## CuK2O7P2 (P-421m, #113)
r2SCAN+U results
mean Bader atomic volume of potassium: 19.3 Å³
mean Bader atomic volume of copper: 12.1 Å³
mean Bader atomic volume of phosphorus: 3.0 Å³
mean Bader atomic volume of oxygen: 16.7 Å³

## NaPaSe2 (R-3m, #166)
r2SCAN+rVV10 results
mean Bader atomic volume of sodium: 9.2 Å³
mean Bader atomic volume of protactinium: 22.6 Å³
mean Bader atomic volume of selenium: 34.8 Å³